lead sulfide (PbS) in P2$_{1}$/m, monoclinic, (010) surface plane, slab thickness = 8.0 Å
functional: HSE06
computed E$_{g}$^dir: 1.888 eV
experimental value: bulk PbS (rocksalt, Fm-3m): smallest direct gap 0.41 eV (300 K)

strontium tantalum oxide (Sr$_{2}$TaO$_{4}$) in I4/mmm, tetragonal, (100) surface plane, slab thickness = 4.0 Å
functional: r²SCAN
vacuum work function: 2.62 eV

Co$_{2}$Pd$_{7}$Ni$_{5}$ intermetallic in P3m1, trigonal, Ag$_{Ni}$ center (site 5 of 5), 20% Ag doping
functional: OFR2
density of electronic states g(E) within roughly 0.4 eV on either side of the Fermi level: 1.254 states/eV per atom
spin polarization ratio near the Fermi energy: -58.53 %
total magnetization of the cell: 8.647 Bohr magnetons
max. atomic spin moment m$_{s}$: 2.061 Bohr magnetons

cadmium mercury zinc selenide (Cd$_{2}$HgZn$_{2}$Se$_{5}$) in R3m, rhombohedral, (11-20) surface plane, slab thickness = 8.3 Å
functional: LDA
VBM depth below vacuum: 5.72 eV